{"formula": "Sr₂GeAs₂", "sg": "P2₁/c, No. 14", "xc": "r2SCAN + spin-orbit coupling", "valence-band spin-splitting energy [meV]": 0.00, "VB spin-splitting coefficient α [eV Å]": 0.00, "spin-splitting energy ΔE (CB) [meV]": 0.00, "conduction-band spin-splitting coefficient α [eV Å]": 0.00}
{"formula": "C2H6OS", "sg": "P21/c", "xc": "r2SCAN + spin-orbit coupling", "valence-band spin-splitting energy [meV]": 0.00, "VB spin-splitting coefficient α [eV Å]": 0.00, "spin-splitting energy ΔE (CB) [meV]": 0.00, "conduction-band spin-splitting coefficient α [eV Å]": 0.00}
{"formula": "strontium hafnium sulfide", "sg": "Pmc2₁, No. 26", "xc": "r2SCAN + spin-orbit coupling", "valence-band spin-splitting energy [meV]": 7, "VB spin-splitting coefficient α [eV Å]": 0.34, "spin-splitting energy ΔE (CB) [meV]": 0.00, "conduction-band spin-splitting coefficient α [eV Å]": 0.16}
{"formula": "TlCaSbI6", "sg": "P312", "xc": "r2SCAN + spin-orbit coupling", "valence-band spin-splitting energy [meV]": 210, "VB spin-splitting coefficient α [eV Å]": 0.83, "spin-splitting energy ΔE (CB) [meV]": 16, "conduction-band spin-splitting coefficient α [eV Å]": 0.46}
{"formula": "Ba₄ZrTi₃O₁₂", "sg": "I4mm, No. 107", "xc": "r2SCAN + spin-orbit coupling", "valence-band spin-splitting energy [meV]": 0.00, "spin-splitting energy ΔE (CB) [meV]": 0.00}
{"formula": "Cs₂Li₂TiO₄", "sg": "P1̄, No. 2", "xc": "r2SCAN + spin-orbit coupling", "valence-band spin-splitting energy [meV]": 0.00, "VB spin-splitting coefficient α [eV Å]": 0.00, "spin-splitting energy ΔE (CB) [meV]": 0.00, "conduction-band spin-splitting coefficient α [eV Å]": 0.00}
{"formula": "Sc₄Ti₃O₁₂", "sg": "P1, No. 1", "xc": "r2SCAN + spin-orbit coupling", "valence-band spin-splitting energy [meV]": 0.00, "spin-splitting energy ΔE (CB) [meV]": 0.00}
{"formula": "tetragonal magnesium cobalt hydride", "xc": "r2SCAN + spin-orbit coupling", "valence-band spin-splitting energy [meV]": 0.00, "VB spin-splitting coefficient α [eV Å]": 0.00, "spin-splitting energy ΔE (CB) [meV]": 0.00, "conduction-band spin-splitting coefficient α [eV Å]": 0.00}
{"formula": "Na₂BaTa₂O₇", "sg": "I4/mmm, No. 139", "xc": "r2SCAN + spin-orbit coupling", "valence-band spin-splitting energy [meV]": 0.00, "VB spin-splitting coefficient α [eV Å]": 0.00, "spin-splitting energy ΔE (CB) [meV]": 0.00, "conduction-band spin-splitting coefficient α [eV Å]": 0.00}
{"formula": "BaPt(AsO₄)₂", "sg": "C2/m, No. 12", "xc": "r2SCAN + spin-orbit coupling", "valence-band spin-splitting energy [meV]": 0.00, "VB spin-splitting coefficient α [eV Å]": 0.00, "spin-splitting energy ΔE (CB) [meV]": 0.00, "conduction-band spin-splitting coefficient α [eV Å]": 0.00}
{"formula": "Ag3SiF7", "sg": "Cm", "xc": "r2SCAN + spin-orbit coupling", "valence-band spin-splitting energy [meV]": 58, "VB spin-splitting coefficient α [eV Å]": 0.20, "spin-splitting energy ΔE (CB) [meV]": 0.00}
{"formula": "TlHg₂AlBr₄", "sg": "P1, No. 1", "xc": "r2SCAN + spin-orbit coupling", "valence-band spin-splitting energy [meV]": 7, "VB spin-splitting coefficient α [eV Å]": 0.11, "spin-splitting energy ΔE (CB) [meV]": 110}